According to DFT (r2SCAN), NaGaH4 (sodium tetrahydridogallate) [P2_1/c, No. 14] has a mass that it can give off as H2 of 4.17 %.